r2SCAN run on Sc3RuGa2 [P4/mmm], (100) surface, ending in half a plane of Sc over RuGa2 finished: tensile surface stress averaged over directions = 2.0 N/m
r2SCAN run on ScMn2 [Cmcm], (010) surface, ending in Mn over 2 Sc finished: tensile surface stress averaged over directions = 0.5 N/m